At the GFN1-xTB (tight binding) level, ordered Sn₀.₄Si₀.₂Ge₀.₄ in R3m shows a Sn₂Si₃–Sn₂Ge₃ mixing energy (R3m endmembers as reference) of -68.49 meV atom⁻¹.